Calculated properties

Task: estimate the HSE06 result for Ti3AuAl2(110) (P4/mmm, no. 123) (thickness t = 8.0 Å).
Answer: density of electronic states g(E) within roughly 0.2 eV on either side of the Fermi level 0.766 states/eV per atom

Task: estimate the r2SCAN result for HfTiNi2 (P21/m, no. 11).
Answer: density of electronic states g(E) within roughly 0.2 eV on either side of the Fermi level 0.609 states/eV per atom

Q: What does PBEsol give for HfPdSb(010) (Pnma, no. 62) (thickness t = 8.7 Å)?
A: The density of electronic states g(E) within roughly 0.2 eV on either side of the Fermi level is 0.651 states/eV per atom.

Q: What does r2SCAN+D3(BJ)-ATM give for BaCuGa3(100) (I4mm, no. 107) (thickness t = 6.6 Å)?
A: The density of electronic states g(E) within roughly 0.2 eV on either side of the Fermi level is 0.589 states/eV per atom.

Task: estimate the r2SCAN result for Co8In(001) (I4/mmm, no. 139) (thickness t = 3.6 Å).
Answer: density of electronic states g(E) within roughly 0.2 eV on either side of the Fermi level 0.657 states/eV per atom, spin polarization near the Fermi level -53.21 % and highest spin moment of any atom 1.995 Bohr magnetons

Q: What does LDA give for CrSi(110) (P4/nmm, no. 129) (thickness t = 10.6 Å)?
A: The density of electronic states g(E) within roughly 0.2 eV on either side of the Fermi level is 0.610 states/eV per atom.

Q: What does r2SCAN+rVV10 give for the (0001) surface of MoPt3Pd3 (P63/m) (6.7 Å film)?
A: The density of electronic states g(E) within roughly 0.2 eV on either side of the Fermi level is 0.723 states/eV per atom.

Task: estimate the PBEsol result for Ca2PtAu (P21/m, no. 11).
Answer: density of electronic states g(E) within roughly 0.2 eV on either side of the Fermi level 0.338 states/eV per atom

Q: What does rev-vdW-DF2 give for Hf3Zr2Ti2N7(100) (C2/m, no. 12) (thickness t = 9.8 Å)?
A: The density of electronic states g(E) within roughly 0.2 eV on either side of the Fermi level is 0.395 states/eV per atom.

Task: estimate the r2SCAN result for Hf2Ni3CuAl2(11-20) (P3m1, no. 156) (thickness t = 4.1 Å).
Answer: density of electronic states g(E) within roughly 0.2 eV on either side of the Fermi level 0.755 states/eV per atom

Task: estimate the HSE06 result for Au3In3BiSb2(11-20) (P3m1, no. 156) (thickness t = 9.3 Å) (remark: doubtful).
Answer: density of electronic states g(E) within roughly 0.2 eV on either side of the Fermi level 0.293 states/eV per atom

Task: estimate the r2SCAN result for V2AlN(11-20) (P63/mmc, no. 194) (thickness t = 5.7 Å).
Answer: density of electronic states g(E) within roughly 0.2 eV on either side of the Fermi level 0.866 states/eV per atom

Q: What does rMS-RPBEl give for the (100) surface of NbNi2Si2 (I4/mmm) (7.2 Å film)?
A: The density of electronic states g(E) within roughly 0.2 eV on either side of the Fermi level is 0.774 states/eV per atom.

Q: What does PBEsol give for the (100) surface of Nb3Al2 (P4/mbm) (13.9 Å film)?
A: The density of electronic states g(E) within roughly 0.2 eV on either side of the Fermi level is 0.689 states/eV per atom.

Q: What does HSE06 give for Mn2FeAl3(110) (P4/mmm, no. 123) (thickness t = 4.0 Å)?
A: The density of electronic states g(E) within roughly 0.2 eV on either side of the Fermi level is 0.334 states/eV per atom, the spin polarization near the Fermi level is -44.81 % and the highest spin moment of any atom is 3.924 Bohr magnetons.

Task: estimate the r2SCAN result for UOs2(10-10) (P63/mmc, no. 194) (thickness t = 14.0 Å).
Answer: density of electronic states g(E) within roughly 0.2 eV on either side of the Fermi level 1.692 states/eV per atom

Task: estimate the PBEsol result for the (101) surface of Sr2Cu (I4/mcm) (5.1 Å film).
Answer: density of electronic states g(E) within roughly 0.2 eV on either side of the Fermi level 0.882 states/eV per atom

Task: estimate the r2SCAN+SOC result for the (100) surface of HfPd2Cu (Pmmn) (6.8 Å film).
Answer: density of electronic states g(E) within roughly 0.2 eV on either side of the Fermi level 0.304 states/eV per atom

Task: estimate the r2SCAN-L result for CuGe2As3 (Imm2, no. 44).
Answer: density of electronic states g(E) within roughly 0.2 eV on either side of the Fermi level 0.101 states/eV per atom

Q: What does OFR2 give for Nb3Ni2 (I4/mmm, no. 139)?
A: The density of electronic states g(E) within roughly 0.2 eV on either side of the Fermi level is 0.937 states/eV per atom.

Q: What does HSE12s give for Y2Rh2Zn(100) (C2/c, no. 15) (thickness t = 4.8 Å)?
A: The density of electronic states g(E) within roughly 0.2 eV on either side of the Fermi level is 0.563 states/eV per atom.

Q: What does r2SCAN+SOC give for the (001) surface of RuGeSi (P4/nmm) (10.7 Å film) (remark: doubtful)?
A: The density of electronic states g(E) within roughly 0.2 eV on either side of the Fermi level is 0.303 states/eV per atom.

Q: What does PBEsol give for NbCuSe2 (P63mc, no. 186)?
A: The density of electronic states g(E) within roughly 0.2 eV on either side of the Fermi level is 0.073 states/eV per atom.

Q: What does vdW-DF-cx give for Zr3ZnIn2 (P4/mmm)?
A: The density of electronic states g(E) within roughly 0.2 eV on either side of the Fermi level is 0.744 states/eV per atom.

Task: estimate the SG4 result for Au5Cu4(001) (I4/mmm, no. 139) (thickness t = 7.3 Å) (remark: doubtful).
Answer: density of electronic states g(E) within roughly 0.2 eV on either side of the Fermi level 0.275 states/eV per atom

Task: estimate the r2SCAN result for Zr2ZnN(001) (Cmcm, no. 63) (thickness t = 6.6 Å).
Answer: density of electronic states g(E) within roughly 0.2 eV on either side of the Fermi level 0.582 states/eV per atom

Q: What does r2SCAN+SOC give for Ba2In6Sn(10-10) (P-3m1, no. 164) (thickness t = 11.7 Å) (remark: doubtful)?
A: The density of electronic states g(E) within roughly 0.2 eV on either side of the Fermi level is 0.487 states/eV per atom.

Q: What does r2SCAN+SOC give for the (10-10) surface of Nb3W2Mo4 (P-3m1) (11.7 Å film) (remark: doubtful)?
A: The density of electronic states g(E) within roughly 0.2 eV on either side of the Fermi level is 0.683 states/eV per atom.

Q: What does PBEsol give for IrIn3 (Cmcm)?
A: The density of electronic states g(E) within roughly 0.2 eV on either side of the Fermi level is 0.385 states/eV per atom, the Voigt–Reuss–Hill shear modulus is 31.61 GPa, the E_Hill is 86.00 GPa, the polycrystalline Poisson's ratio ν (Hill average) is 0.360, the longitudinal wave speed cL in a polycrystal is 3.649 km/s and the polycrystalline shear wave velocity is 1.705 km/s.

Task: estimate the PBEsol result for HfW2RuO8(010) (Cmm2, no. 35) (thickness t = 10.3 Å).
Answer: density of electronic states g(E) within roughly 0.2 eV on either side of the Fermi level 0.465 states/eV per atom

Q: What does r2SCAN+D3(BJ) give for a free-standing 2D crystal of HfZr2TiTe8 (P2/m, no. 10) (thickness of 2 layers) (remark: doubtful)?
A: The density of electronic states g(E) within roughly 0.2 eV on either side of the Fermi level is 0.217 states/eV per atom.

Task: estimate the r2SCAN result for YbRu2Ge2(100) (I4/mmm, no. 139) (thickness t = 10.5 Å) (remark: doubtful: the average over energy may be far from the value at the Fermi level itself, and can even change the other way).
Answer: density of electronic states g(E) within roughly 0.2 eV on either side of the Fermi level 2.085 states/eV per atom